First-principles data

1. the reaction AlH(acac)* → AlH* + acac* on Ir(111), acac: acetylacetonate: harmonic transition-state theory on rev-vdW-DF2 (remark: this method missed its lab check on barriers; the barrier may be far too high, as the path may not begin at the reactant's lowest pose; DFT didn't follow the whole path) base-10 logarithm of the forward reaction rate constant in s⁻¹ at 200 °C -8.1, base-10 logarithm of the forward reaction rate constant in s⁻¹ at 300 °C -4.5, base-10 logarithm of the forward reaction rate constant in s⁻¹ at 400 °C -1.9, log10 of the reverse rate constant in s⁻¹ at 300 °C, per site at unit coverages 10.3
2. Hf1 Ru1 Si1 in Ima2, orthorhombic, r2SCAN-relaxed structure, c < a < b: HSE06 + Boltzmann transport with a constant mean free path (remark: not checked against measurements) orbital contribution to the transverse MR ratio (3-axis avg., B·λ = 100 T·nm) 1.7 %, orbital contribution to the transverse MR ratio (3-axis avg., B·λ = 1000 T·nm) 31 %, relative resistivity change from orbital motion in a longitudinal magnetic field, averaged over three axes at Bℓ = 100 T nm 0.51 %, relative resistivity change from orbital motion in a longitudinal magnetic field, averaged over three axes at Bℓ = 1000 T nm 8.4 %
3. B1 N1 in F-43m, cubic, full screw dislocation, slip vector 1/2⟨110⟩, dislocation line ∥ ⟨110⟩, minimum-energy core of those found, 13 Å between the two cores of the dipole: DFT (r2SCAN) (remark: not checked against measurements) shortest B-N bond length at the dislocation core 1.35 Å, upper limit of the boron–nitrogen bond lengths at the core 1.72 Å
4. the gas-phase dissociative electron attachment e⁻ + IrO2F2 → IrO2F + F⁻: r2SCAN-D4//ωB97X-D3(BJ) (remark: not checked against measurements) thermodynamic energy threshold E_thr at 0 K -0.75 eV
5. monoclinic HfO2 in P21/c, monoclinic, Ba on the Hf site (Ba(Hf)), μ_tot(q = 0) = 0 μB, μ_tot(q = -1) = 1 μB: DD-r2SCAN (remark: one charge is never the lowest (negative U)) trap level E_t − E_v (0/-) 1.96 eV, trap depth E_c − E_t (0/-) 4.62 eV
6. α-Al2O3 in R-3c, H on O's site, charge -1, H relaxed off the site, like an interstitial beside a vacancy, no free-carrier scattering, 1e20 defects/cm³, 300 K, relaxation-time approximation: PBEsol (partly with r2SCAN force constants) + T-matrix and Boltzmann transport (remark: the same calculation in r2SCAN missed its lab check on dopants that give free carriers; the defect's scattering is probably a little low) frequency below which phonons carry 50% of the heat 4.4 THz, phonon mean free path at 50% cumulative thermal conductivity 42 nm
7. the reaction AlClI2* → AlI2* + Cl* on Al/Co-terminated CoAl(110): harmonic transition-state theory on rev-vdW-DF2 (remark: this method missed its lab check on barriers) log10 of the reaction probability per gas-surface collision at 300 °C 0.0
8. low-density non-crystalline InGaZnO4 (mass density 5.24 g/cm³), mean spectrum of 8 random O atoms, quenched sample no. 2, free of defects, convolved with a 1 eV broadening function, energies calibrated on the observed peak of ZnO: r2SCAN with half a core hole (remark: not checked against measurements; a learned potential made the glass) peak photoabsorption cross section in the single-peaked O K-edge spectrum 1.08 Mb
9. diamond cubic Si in Fd-3m, interstitial N next to interstitial O, charge -1, Cs symmetry, atom: the defect's O, with 2 Si as neighbours: DFT (r2SCAN) on-site force constant along the stiffest axis (all other atoms fixed) 49.2 eV/Å², intermediate principal value of the onsite force-constant tensor Φ_ii (all other atoms clamped) 7.52 eV/Å², minimum principal value of the onsite force-constant tensor Φ_ii (all other atoms clamped) 2.62 eV/Å²
10. Al–Te pair (neutral atoms, isolated), interaction energy as a fraction of the bare internuclear repulsion, lowest state identified: scalar-relativistic r2SCAN (remark: not checked against measurements) screening function φ(1.8 Å) 0.000304, screening function φ(2 Å) -0.000366, screening function φ(2.2 Å) -0.000698
11. hexagonal La2O3 in P-3m1, vacancy of O, on the O site with 6 La neighbours at a mean 2.73 Å, net spin 1 μB at charge +1 and 0 μB at charge 0: DD-r2SCAN (remark: such values missed their lab check) spectral width of the emission at T = 0 K (e⁻ capture, initial q = +1) 0.40 eV
12. a free-standing (100) film of 2 cation layers cut from α-PbO2-type (Pbcn) TiO2, indexed on a 4.5 × 5.5 × 4.9 Å cell, bare: r2SCAN+rVV10 (remark: not checked against measurements; the film left that phase as it relaxed, and what it became depends on the search) ⟨q_Bader⟩ of cations in cation layer 1 (surface layer = 1, average of both faces) 2.24 e
13. B-Ta2O5, Ti interstitial (Ti(i)): G₀W₀@r2SCAN + r2SCAN relaxation energies (remark: a lower state may be missing; less sure for a partly filled d or f shell; the host's gap is unsure; not converged with the cell's size; not checked against measurements) trap level E_t − E_v (4+/3+) 3.52 eV
14. t-Hf0.5Zr0.5O2 (110) slab in vacuum (P42/nmc, 6 cation layers), indices based on a 3.6 × 3.6 × 5.2 Å unit cell, alternating Hf/Zr layers, 2 NH substituted for O per 26 Å² on each side: PBEsol on r2SCAN+rVV10 geometries (remark: not checked against measurements; it may have no barrier to the lower form; sensitive to the arrangement of H; only metastable) abs(E_vac(top face) − E_vac(bottom face)) 0.01 eV
15. gaseous La(iPrCp)3, name: tris(isopropylcyclopentadienyl)lanthanum: ωB97X-D3(BJ) zero-point vibrational energy 13.852 eV
16. 5-atom W cluster on bare β-Mo2N(001), prior to any reaction with the substrate: r2SCAN+rVV10 (remark: this method missed its lab check; rests on an intact structure that is metastable against reacting with the surface; the slab's magnetism may be an artefact) energy of the heaped or upright form less the flat-lying form -0.19 eV
17. gas-phase reaction GaH3(PMe3) → GaH3 + PMe3: a collision-limit estimate on PBE0-D3(BJ) (remark: not checked against measurements) upper bound on log10(k∞/s⁻¹) at 200 °C 5.1, upper bound on log10(k∞/s⁻¹) at 300 °C 7.2, upper bound on log10(k∞/s⁻¹) at 400 °C 8.6
18. bixbyite In2O3 in Ia-3, Ti on In's site next to interstitial O, charge 0, spin 1/2, on the In site with 6 O at a mean 2.19 Å, about C1 symmetry, nucleus: Ti with 7 O at 1.85 to 2.23 Å, part of the defect, 1.85 Å from the atom with the most spin: DD-PBE0 on HSE06 geometries (remark: transition-metal guests' couplings missed their lab check; this charge is never the stable one; the orbital term is left out, and may be large) dipolar hyperfine constant T for ⁴⁷Ti (A∥ = a_iso + 2T) -0.12 MHz
19. Hf(OMe)4 adsorbed on α-cristobalite SiO2(101) with 2.4 OSiMe3 and 2.4 OH per nm², coverage 0.61 per nm², intact: r2SCAN+rVV10 (remark: one of several forms of this termination) shortest donor-H-to-acceptor distance in O-H···O hydrogen bonds from the surface 1.81 Å, largest Δr(Hf–O) upon adsorption 0.054 Å, largest Δr(C–O) upon adsorption 0.021 Å
20. Al atom inserted into amorphous Ti42Si8N50, starting positions at the largest voids, after relaxation, mean over sites: RPBE on r2SCAN geometries (remark: the same calculation in r2SCAN missed its lab check; a learned potential made the glass; single hops understate the barrier to diffusion) lowest single-hop migration barrier 1.30 eV, solution energy at the easiest hop's saddle against bulk Al 1.23 eV
21. monoclinic ZrO2 in P21/c, monoclinic, Ru on the Zr site (Ru(Zr)), μ_tot(q = -2) = 0 μB, μ_tot(q = -3) = 1 μB: HISS (remark: a lower electronic state was found; one charge is never the lowest (negative U); one vibration describes it poorly; from an extrapolated curve; such barriers missed their lab check, and real ones can be far lower) activation barrier for capture of an electron at charge -2, Marcus model 0.48 eV
22. electron-induced dipolar dissociation of gaseous IrHCl into H⁻ and IrCl⁺: r2SCAN-D4//ωB97X-D3(BJ) (remark: not checked against measurements) thermodynamic energy threshold E_thr at 0 K 11.27 eV
23. amorphous Si3N4 with 4.3 NH2 and 4.3 NH per nm², carrying the product of Mo(cht)(CO)3 → Mo(cht)(CO)2* + CO, reaction Mo(cht)(CO)2* + H2 → MoH(CO)2(cht·H)*, 1.16 nm² cell, gas at 10 Pa: transition-state theory on optB88-vdW//r2SCAN+rVV10 (remark: not checked against measurements; a lower path may exist; its edge-sharing tetrahedra may be unusually reactive; one patch of a glass that a learned potential made; the product can fall back, so it assumes a further step that takes 1 s; the slab has a lower form) log10 of the net turnover frequency in s⁻¹ at 150 °C, neglecting competing reactions -17.7, log10 of the net turnover frequency in s⁻¹ at 250 °C, neglecting competing reactions -16.4, log10 of the net turnover frequency in s⁻¹ at 350 °C, neglecting competing reactions -15.5, log10 of the net turnover frequency in s⁻¹ at 450 °C, neglecting competing reactions -14.9
24. a single Ru adatom at a B step (with a triangular microfacet), with Al in every third site of its edge, of Ru(0001): RPBE (remark: the same calculation in r2SCAN+rVV10 missed its lab check on metal adatoms; functionals disagree on its spin; the added element's arrangement is assumed) E_ad at the lower side of the step edge (isolated-atom reference, negative = stable) -5.130 eV